First-principles data

We ran transition-state theory on r2SCAN+rVV10 (no better than guessing on published processes) on the initial uptake of tricarbonyl(trimethylenemethane)ruthenium after the inhibitor pyridine (100 Pa; a layer with a one-molecule gap in each cell wherever it stays) on bare C54-TiSi2(001) substrate against an amorphous SiO2 substrate with 4.1 × 10¹⁴ OH/cm² (precursor partial pressure 10 Pa) (remark: this method missed its lab check on sticking probabilities; first steps on ideal surfaces, not a film's selectivity; one patch of a glass that a learned potential made; the limits are for a further step that takes 1 s or no time; the reference surface relaxed to a lower form; the slab has a lower form; this approach missed its lab check on selectivity; uptake on TiSi2(001) is rough) and found that its lower limit of log10 of the uptake rate on TiSi2(001) over that on SiO2 (250 °C) is -12.4, its lower limit of log10 of the uptake rate on TiSi2(001) over that on SiO2 (350 °C) is -10.5, its upper limit of log10 of the uptake rate on TiSi2(001) over that on SiO2 (250 °C) is -10.9 and its upper limit of log10 of the uptake rate on TiSi2(001) over that on SiO2 (350 °C) is -7.2.